Simulation summary

Calculations on Cl bound to the N vacancy in tetragonal Ti2CN [I41/amd, #141] with r²SCAN+rVV10 on rescaled r²SCAN geometries (remark: not checked against measurements; the lowest interstitial has a host atom off its site, which may take a high barrier to reach; in the undisturbed crystal it would dissolve less, bind to vacancies much more strongly and perhaps move faster; the small cell strains the interstitial, raising its energy) yield a log₁₀ cv for 50% Cl trapping at 100 °C (cv in vacancies per host atom) of -84.7, a log₁₀ cv for 50% Cl trapping at 400 °C (cv in vacancies per host atom) of -46.7 and a log₁₀ cv for 50% Cl trapping at 800 °C (cv in vacancies per host atom) of -29.1.